Calculated properties

formula, symmetry, functional, remark, Ni₃Si–Ni₃Ge mixing energy (Pm3̄m endmembers as reference) [meV/atom]
Ni6SiGe, Fm-3m, AM05, doubtful: it includes the strain energy of another functional's geometry, 5.380